* MgCoF6 (P-31c): r²SCAN+U and HSE06 high-frequency dielectric constant 2.64, ε_ionic 2.88, refraction index 1.63, Δn 0.003, sub-bandgap reflectance 0.057, high-frequency polarizability α_∞ 7.37 Å³ per formula unit
* GaCrAsO6 (P42nm): r²SCAN+U and HSE06 (remark: has imaginary modes) high-frequency dielectric constant 5.46, refraction index 2.34, Δn 0.066, sub-bandgap reflectance 0.161, high-frequency polarizability α_∞ 12.1 Å³ per formula unit, highest polar LO phonon frequency 836 cm-1
* Ge4Se9 (Pca2_1, no. 29): r²SCAN and r²SCAN+rVV10 high-frequency dielectric constant 6.10, ε_ionic 2.01, refraction index 2.47, Δn 0.468, sub-bandgap reflectance 0.179, high-frequency polarizability α_∞ 57.0 Å³ per formula unit
* BaAuSeF (Cmme, no. 67): HSE06 high-frequency dielectric constant 5.05, refraction index 2.25, Δn 0.382, sub-bandgap reflectance 0.147, high-frequency polarizability α_∞ 13.0 Å³ per formula unit